formula & symmetry & case & functional & remark & result \\
\hline
TaVTi$_2$Se$_8$ (tantalum vanadium titanium selenide) & P$\bar{1}$ & using the TaVSn$_2$Se$_8$ cell parameters & r2SCAN+rVV10 & - & density of electronic states g(E) within roughly 0.4 eV on either side of the Fermi level 0.353 states/eV per atom; spin polarization near E$_F$ 48.74 %; largest local magnetic moment (spin contribution) 1.879 μB \\
Co$_3$Ag$_4$Cu$_5$ intermetallic & P3m1 & - & r2SCAN+rVV10 & - & density of electronic states g(E) within roughly 0.4 eV on either side of the Fermi level 0.478 states/eV per atom; spin polarization near E$_F$ -42.58 %; largest local magnetic moment (spin contribution) 2.045 μB \\
Nb4ZrFe5 & P4/mmm & at 6 GPa & r2SCAN & doubtful: two programs disagree under PBEsol & c-axis length 15.40 Å \\
RuCo2Ni2Si10 & R3m & - & AM05 & - & density of electronic states g(E) within roughly 0.4 eV on either side of the Fermi level 0.266 states/eV per atom \\
MnFe3PtNi & Pm & - & vdW-DF2 & - & density of electronic states g(E) within roughly 0.2 eV on either side of the Fermi level 1.174 states/eV per atom; spin polarization near E$_F$ 12.52 %; largest local magnetic moment (spin contribution) 2.595 μB \\
Sc$_3$Sn$_3$Si$_2$ (scandium tin silicide) & P$\bar{6}$2m & sheared by +5.4% between the [1$\bar{1}$00] and [11$\bar{2}$0] axes & LDA & - & density of electronic states g(E) within roughly 0.2 eV on either side of the Fermi level 0.496 states/eV per atom \\
ordered Sn$_{0.5}$Si$_{2.5}$C & Pmm2 & - & vdW-DF-cx & - & density of electronic states g(E) within roughly 0.2 eV on either side of the Fermi level 0.286 states/eV per atom \\
Lu$_2$IrCo intermetallic & P4/mmm & - & PET-OMat-S (machine-learned potential) & - & E$_f$ -0.6 eV per atom \\
CuAgAl2S3Te & Pm & - & r2SCAN & - & E$_f$ -0.7 eV per atom \\
V3Cr3RhGa & R3 & on the lattice of V3Mo3RhGa & LDA & - & calculated energy band gap 0.0 eV \\
ordered Cu$_2$ZnSn$_{0.5}$Ge$_{0.5}$Se$_4$ & C2 & - & HSE06 & doubtful: the cell may not be fully relaxed & cell volume per atom 23 Å3/atom \\
PbSnZnSe3 & I4mm & at 4 GPa & r2SCAN+rVV10 & - & cell volume per atom 24 Å3/atom \\
Ba$_3$FeSn$_2$O$_9$ (barium iron tin oxide) & P$\bar{3}$m1 & ε_[11$\bar{2}$0] = +1.6%, uniaxial & LAK & - & net magnetic moment μ 0.3 μ_B/atom \\
V$_2$PdCu intermetallic & P4/mmm & - & HSE06 & - & density of electronic states g(E) within roughly 0.2 eV on either side of the Fermi level 0.597 states/eV per atom; average Fermi velocity 4.281 10⁵ m/s; G$_{Hill}$ 73.99 GPa; Young's modulus (Voigt–Reuss–Hill average) 197.4 GPa; C$_{11}$ 250.1 GPa; C$_{12}$ 218.7 GPa \\
SrNi$_2$Ge$_2$ (strontium nickel germanide) & I4/mmm & - & rVV10 & - & cell volume per atom 19 Å3/atom \\
Au3AgSn3 & Cm & - & PET-OMat-S (machine-learned potential) & - & G$_{Hill}$ 13.34 GPa; Young's modulus (Voigt–Reuss–Hill average) 37.69 GPa; VRH Poisson's ratio 0.413; v$_L$ (polycrystal) 2.867 km s⁻¹; S-wave velocity of the polycrystalline material 1.103 km s⁻¹; elastic-constant Debye temperature T$_D$ 131.3 K \\